Computed values

PW6B95-D3(BJ)//ωB97X-D3(BJ) predicts that the post-reactive complex in the gas-phase reaction of ZrHF₃ with H₂ to give ZrH₂F₂ and HF (singlet) (remark: not checked against measurements) has an enthalpy at 298 K relative to the separated reactants of 188.5 kJ/mol. HSE06 hybrid DFT gives a Si vacancy near the SiO₂/Si₀.₇₅Ge₀.₂₅(110) interface (Si₀.₇₅Ge₀.₂₅ strained to Si) (0.8 Å into the Si0.75Ge0.25 from interface 2, at a site bonded to 1 O + 3 Si) (remark: one site in one model; its rebonding leaves an atom further out short of a bond) a net spin moment (charge state +1) of 1 μB, a shortest distance across the vacancy, O-Si (charge state +1) of 1.65 Å and a largest Hirshfeld spin of one atom, on Si (charge state +1) of 0.51 μB. r²SCAN ΔSCF on r²SCAN+rVV10 geometries predicts that an O atom (in C10H9Co2O4; bonded to C; O-C 1.17 Å; one of 2 alike) of reacted dicobalt hexacarbonyl tert-butylacetylene (split into C10H9Co2O4 (on Ir), 2 × CO (on Ir) and H (on Ir)) on clean Ir(111) (coverage 0.63 per nm²) (remark: its lab check passed, but had no case like this; other products may be lower) has a core-level O 1s binding energy (from the Fermi level, calibrated to one measured line) of 530.94 eV. r2SCAN meta-GGA predicts that an additional B atom in a-Ta₄N₅ (in one cell, at the most stable site, with nearby atoms N 1.46, Ta 2.15, Ta 2.22, Ta 2.29, Ta 2.30 Å away) (remark: a learned potential made the glass) has a Bader charge of B of -0.24 e, a rough partial volume of B of 5.5 Å³ and a largest displacement of a host atom (one of Ta) of 0.34 Å.